Calculated properties

1. AlP (space group F-43m) doped with 7.6×10²⁰ cm⁻³ Ge occupying 3.12% of the P sublattice, neutral impurities periodically arranged on sites of -43m symmetry, undoped crystal's r2SCAN cell dimensions, no spin-orbit interaction: HSE06 on r²SCAN geometries (remark: not checked against measurements; another form is close in energy, and other methods may prefer it; its carriers are neither clearly free nor bound; the valence band edge is ill-defined) mean energy of the majority-spin Ge p level in the valence band (above the valence band edge) -0.29 eV, bottom of the majority-spin Ge p level in the valence band (above the valence band edge) -0.29 eV, top of the majority-spin Ge p level in the valence band (above the valence band edge) -0.29 eV, filling of the majority-spin Ge p level in the valence band 100 %, share on Ge of the majority-spin Ge p level in the valence band 33 %